Simulation summary

Calculations on B8CrV3 in P6/mmm, hexagonal with DFT-PBEsol yield a ν_VRH of 0.179, a polycrystalline longitudinal elastic wave velocity v_l of 10.68 km/s, a polycrystalline shear wave velocity of 6.675 km/s and a Debye temperature from elastic constants of 1113 K.

Calculations on AuPtRuTi in Pmmm, orthorhombic with DFT-PBEsol yield a ν_VRH of 0.286, a polycrystalline longitudinal elastic wave velocity v_l of 5.187 km/s, a polycrystalline shear wave velocity of 2.838 km/s and a Debye temperature from elastic constants of 383.7 K.

With DFT (LDA), we obtain for zinc-blende AlAs in F-43m a ν_VRH of 0.270, a Vickers hardness (empirical model) of 6.220 GPa, a polycrystalline longitudinal elastic wave velocity v_l of 5.877 km/s, a polycrystalline shear wave velocity of 3.301 km/s and a Debye temperature from elastic constants of 388.1 K. In experiments on it, the Poisson's ratio is 0.27, the microindentation hardness is 5 GPa (sphalerite, 50 g load), the longitudinal speed of sound is 5.7 km/s (approximate, derived from GaAs/AlAs superlattice line frequencies with elastic model, along growth axis, Raman folded acoustic phonons) and the Debye temperature is 417 K (sphalerite).

With DFT-HSE06, we obtain for Ba2MgO6Se in Fm-3m, cubic a ν_VRH of 0.251, a polycrystalline longitudinal elastic wave velocity v_l of 6.081 km/s, a polycrystalline shear wave velocity of 3.507 km/s and a Debye temperature from elastic constants of 499.1 K.

Calculations on Ba2GeHg in Fm-3m, cubic with DFT-PBEsol yield a ν_VRH of 0.247, a polycrystalline longitudinal elastic wave velocity v_l of 2.924 km/s, a polycrystalline shear wave velocity of 1.694 km/s, a Debye temperature from elastic constants of 175.2 K and a mean Fermi speed of 3.615 10⁵ m/s.

With HSE03, we obtain for ZrPtNi4 in F-43m a ν_VRH of 0.303, a polycrystalline longitudinal elastic wave velocity v_l of 5.486 km/s, a polycrystalline shear wave velocity of 2.916 km/s and a Debye temperature from elastic constants of 416.2 K.

Calculations on Ag2LaSb2Sr in P-3m1, trigonal with DFT-PBEsol yield a ν_VRH of 0.271, a polycrystalline longitudinal elastic wave velocity v_l of 3.712 km/s, a polycrystalline shear wave velocity of 2.082 km/s and a Debye temperature from elastic constants of 230.7 K.

With DFT-PBEsol, we obtain for HfVB2 in Amm2 a ν_VRH of 0.188, a polycrystalline longitudinal elastic wave velocity v_l of 7.013 km/s, a polycrystalline shear wave velocity of 4.349 km/s and a Debye temperature from elastic constants of 645.8 K.

Calculations on BCLa2Rh6 in Fm-3m, cubic with DFT-PBEsol yield a ν_VRH of 0.346, a polycrystalline longitudinal elastic wave velocity v_l of 5.259 km/s, a polycrystalline shear wave velocity of 2.552 km/s and a Debye temperature from elastic constants of 346.8 K.

With DFT-PBEsol, we obtain for KSrIrH6 in F-43m a ν_VRH of 0.269, a polycrystalline longitudinal elastic wave velocity v_l of 3.673 km/s, a polycrystalline shear wave velocity of 2.065 km/s and a Debye temperature from elastic constants of 294.3 K.

With DFT-PBEsol, we obtain for NbTa4Ti in F-43m, cubic a ν_VRH of 0.382, a polycrystalline longitudinal elastic wave velocity v_l of 4.287 km/s, a polycrystalline shear wave velocity of 1.872 km/s and a Debye temperature from elastic constants of 238.6 K.

With PBEsol+D3(BJ)+SOC, we obtain for CdCl3Fr in Pm-3m, cubic a ν_VRH of 0.297, a polycrystalline longitudinal elastic wave velocity v_l of 3.476 km/s, a polycrystalline shear wave velocity of 1.866 km/s and a Debye temperature from elastic constants of 205.5 K.

Calculations on Cu4MgZr in F-43m, cubic with DFT-HSE06 yield a ν_VRH of 0.296, a polycrystalline longitudinal elastic wave velocity v_l of 5.123 km/s, a polycrystalline shear wave velocity of 2.757 km/s and a Debye temperature from elastic constants of 374.0 K.

Calculations on CaGaSrZn in Amm2, orthorhombic with DFT-PBEsol yield a ν_VRH of 0.269, a polycrystalline longitudinal elastic wave velocity v_l of 3.673 km/s, a polycrystalline shear wave velocity of 2.064 km/s and a Debye temperature from elastic constants of 227.0 K.

With DFT-r2SCAN, we obtain for distrontium germanide in Fm-3m, cubic a ν_VRH of 0.235, a polycrystalline longitudinal elastic wave velocity v_l of 3.890 km/s, a polycrystalline shear wave velocity of 2.288 km/s and a Debye temperature from elastic constants of 226.0 K.

Calculations on OSc3Zr in Pm-3m, cubic with DFT-r2SCAN yield a ν_VRH of 0.335, a polycrystalline longitudinal elastic wave velocity v_l of 5.647 km/s, a polycrystalline shear wave velocity of 2.814 km/s and a Debye temperature from elastic constants of 354.9 K.

With DFT-PBEsol, we obtain for GaNbPt in F-43m, cubic a ν_VRH of 0.327, a polycrystalline longitudinal elastic wave velocity v_l of 5.028 km/s, a polycrystalline shear wave velocity of 2.552 km/s and a Debye temperature from elastic constants of 325.1 K.

With DFT-PBEsol, we obtain for IrNi in Pmmn, orthorhombic a ν_VRH of 0.293, a polycrystalline longitudinal elastic wave velocity v_l of 5.453 km/s, a polycrystalline shear wave velocity of 2.949 km/s and a Debye temperature from elastic constants of 423.9 K.

Calculations on Ba4Au in Pm-3m with DFT-HSE06 yield a ν_VRH of 0.260, a polycrystalline longitudinal elastic wave velocity v_l of 2.389 km/s, a polycrystalline shear wave velocity of 1.361 km/s and a Debye temperature from elastic constants of 116.5 K.

With DFT (LDA), we obtain for lead in Fm-3m, cubic a ν_VRH of 0.386, a polycrystalline longitudinal elastic wave velocity v_l of 2.418 km/s, a polycrystalline shear wave velocity of 1.042 km/s and a Debye temperature from elastic constants of 114.1 K. As measured, it has a Poisson's ratio of 0.44 (fcc), a longitudinal speed of sound of 1960 m/s, or 1.96 km/s (298 K, rolled), a transverse speed of sound of 700 m/s, or 0.7 km/s (293 K) and a Debye temperature of 105 K (fcc).

Calculations on AuBa2Sr in Amm2, orthorhombic with DFT-PBEsol yield a ν_VRH of 0.273, a polycrystalline longitudinal elastic wave velocity v_l of 2.349 km/s, a polycrystalline shear wave velocity of 1.312 km/s and a Debye temperature from elastic constants of 122.3 K.

With DFT (LDA), we obtain for AgSF6 in Fm-3m a ν_VRH of 0.406.

With DFT-HSE06, we obtain for Ba3OZn in Pm-3m, cubic a ν_VRH of 0.349, a polycrystalline longitudinal elastic wave velocity v_l of 2.973 km/s, a polycrystalline shear wave velocity of 1.432 km/s and a Debye temperature from elastic constants of 149.4 K.

Calculations on rock-salt ScAs in Fm-3m with DFT-PBEsol yield a ν_VRH of 0.246, a polycrystalline longitudinal elastic wave velocity v_l of 5.798 km/s, a polycrystalline shear wave velocity of 3.367 km/s and a Debye temperature from elastic constants of 410.6 K.